Computed values

BeZn₂CdSeTe₃ [Cm] was studied in HISS, where its volume equals 27 Å³/atom.